Computed values

Within DFT-r2SCAN, tetragonal As₄MgSi₂Zn in I4̄ is found to have a total magnetic moment per atom of 0.00 Bohr magnetons per atom.